Within r2SCAN meta-GGA, Al1 As1 S1 Zn1 (Pmm2) is found to have a r2SCAN-calculated ε_inf of 6.89.
Within r²SCAN+rVV10, the (111̄) Cu2 In2 S6 Si1 surface (Cc) is found to have a surface energy of 0.50 J/m2.
Within HSE06+D3, Ge1 I2 Y2 (R3̄m) is found to have a magnetic moment per atom of 0.00 μ_B/atom.
Mg2 O5 Te1 (Cmcm) was studied in HSE06 hybrid DFT, where its magnetic moment per atom equals 0.00 μ_B/atom.
Within r2SCAN meta-GGA, the (311) facet of scandium oxide (Sc₅O₇) (C2/m) is found to have a workfunction of 1.37 eV.
Within DD-RSH-CAM with spin-orbit coupling, Sr2Sc2O5 (Pbam) is found to have a theoretical DD-RSH-CAM direct–fundamental gap difference E_g,dir − E_g of 0.03 eV.
The (011̄5) facet of YIr₃ intermetallic (R3̄m) was studied in r2SCAN meta-GGA, where its surface energy equals 2.20 J/m2.
Within r2SCAN meta-GGA, Pd₃Zn intermetallic (P4/mmm) is found to have a V/N of 14.4 Å3/atom.
SrZrN2 (P4/nmm) was studied in DD-r²SCANH with spin-orbit coupling, where its theoretical E_gap equals 2.68 eV.
Within r²SCAN, from the optical spectrum, strontium platinum silicide (Sr₃Pt₃Si) (Pmmn) is found to have a Drude plasma frequency of 2.32 eV.
PtSnS (P213) was studied in r2SCAN meta-GGA, where its magnetic moment per atom equals 0.00 μ_B/atom.
Within r2SCAN meta-GGA, yttrium copper silicide (Y₃Cu₄Si₄) (Immm) is found to have a crystallographic density D_x of 5.71 g/cm^3, a formation energy ΔE_cp relative to the most competing phases of 14 meV atom⁻¹, an atomization energy per atom of 4.92 eV atom⁻¹ and an electronic DOS g(E_F) of 0.20 per eV per atom.
GaSi2As (I-42d) was studied in r²SCAN+rVV10, where its r2SCAN-BTE phonon thermal conductivity at 300 K, maximised over all directions equals 80.33 W/m·K and its gain in phonon thermal conductivity at 300 K on removing isotope scattering (r2SCAN with a dispersion correction) equals 6.94 %.
Within r2SCAN meta-GGA, Zn4TeSe3 (R3m) is found to have a V/N of 24.1 Å3/atom.
Within r2SCAN meta-GGA, the (021) surface of Ba2Cu3Sn5 (Ibam) is found to have a workfunction of 3.63 eV.
Within r2SCAN meta-GGA, MgAgIn₁₄ intermetallic (P4/mmm) is found to have a V/N of 25.1 Å3/atom.